Calculated properties

Task: estimate the r2SCAN result for an O vacancy near the interface of orthorhombic HfO2(100) on amorphous Al2O3 (0.7 Å into the amorphous Al2O3 from interface 1, total charge +1, reaction: H in the O vacancy → the vacancy + H on a nearby anion) (remark: one path at one site in one model; an end point may not be fully relaxed; not checked against measurements).
Answer: E_TS − E_IS 3.67 eV

Task: estimate the optB88-vdW//rev-vdW-DF2 result for the reaction Ti(CH3)Cp2* → Ti(CH3)(Cp)* + (Cp)* on Si/Ti-terminated C54-TiSi2(131) (axes a < b < c) (remark: the same calculation in rev-vdW-DF2 missed its lab check; an adsorbate's ring lies on the surface, and has nearly left its metal).
Answer: forward barrier E_a,fwd, referenced to the adsorbed reactant 0.15 eV

Q: What does HISS give for the Pt_Si–H complex near the Si(001)/Si3N4 interface (3.9 Å from interface 1 on the Si side) (remark: one site in one model; shallow levels aren't counted)?
A: The equilibrium charge state at E_F = E_VBM of Si is 1 e and the q at E_F = E_CBM of Si is -1 e.

Task: estimate the r2SCAN with semicore states result for a Zn atom (bonded to 4 O at 1.86 to 2.04 Å) in amorphous ternary oxide containing gallium and zinc in a mole ratio of 2 to 1 (pristine structure from quench run 6) (remark: such values missed their lab check; a learned potential made the glass).
Answer: zinc-67 quadrupolar coupling C_Q 24.1 MHz

Q: What does RPBE give for N on B's site next to O on N's site in h-BN [P63/mmc] (at the measured lattice, charge +1, Cs symmetry, atom: the defect's N, with 2 N as neighbours)?
A: The largest wavenumber from the one-atom partial Hessian (rest of the lattice frozen) is 958 cm-1.

Task: estimate the r2SCAN result for a Ga vacancy near the In0.5Ga0.5As(110)/Al2O3 interface (5.0 Å into the In0.5Ga0.5As from interface 1, the upper (110) face of In0.5Ga0.5As against Al2O3, at a site bonded to 4 As, Fermi level at the VBM of In0.5Ga0.5As, against α-Ga) (remark: one site in one model; includes a wider rearrangement of the stack; not converged with the cell's size; not checked against measurements).
Answer: formation energy for a defect charge of -3 3.32 eV

Task: estimate the r2SCAN+rVV10 result for a free-standing (100) film of 6 cation layers cut from polar orthorhombic (Pca21) ZrO2 (polar axis c, with 3 H2O taken up on each face per 26 Å² cell) (remark: this method missed its lab check; the bare film is only metastable).
Answer: average adsorption energy E_ads per H2O molecule, referenced to the clean slab (negative if favourable) -1.235 eV

Q: What does binary-encounter-Bethe (BEB) theory on G0W0 levels//ωB97X-D3(BJ) give for gaseous Ir(dmae) (name: (2-dimethylaminoethoxo)iridium) (remark: not checked against measurements)?
A: The k_ion (Maxwellian electrons, k_BT = 2 eV) is 3.6e-15 m³/s, the k_ion (Maxwellian electrons, k_BT = 3 eV) is 1.6e-14 m³/s, the k_ion (Maxwellian electrons, k_BT = 5 eV) is 6.2e-14 m³/s and the k_ion (Maxwellian electrons, k_BT = 10 eV) is 2.3e-13 m³/s.